{"compound": "monoclinic hafnia", "system": "point defect Li_Hf, N↑ − N↓ equivalent to 3 μB at q = +2 and 2 μB at q = +1", "method": "DD-r2SCAN", "remark": "the same atoms are lower as another defect; the spin is unsure", "mass-weighted structural difference ΔQ = (Σ m_i ΔR_i²)^½ between charge states +2 and +1 [amu^½ Å]": 3.39, "maximum ionic displacement between the +2 and +1 charge states [Å]": 0.15}